DFT results

Crystal  System  Method  Remark  Core-level Ir 4f7/2 binding energy (from the Fermi level, calibrated to one measured line) [eV]  Core-level Ir 4f7/2 binding-energy shift (relative to the substrate's own line) [eV]  Initial-state part of the Ir 4f7/2 shift (relative to the substrate's own line) [eV]  Final-state (screening) part of the Ir 4f7/2 shift (relative to the substrate's own line) [eV]
bare Ir(111)  surface Ir atom (bonded to H and 9 Ir, and to C of the adsorbate; level with the adsorbate-free surface's top heavy atom; one of 2 alike) beside reacted SiMe3(NHSiMe3) (split into C4H13NSi2 (on Ir) and 2 × CH3 (on Ir)), coverage 0.98 per nm²  r²SCAN ΔSCF on r²SCAN+rVV10 geometries  its lab check passed, but had no case like this; other products may be lower  60.86  0.05  -0.10  0.15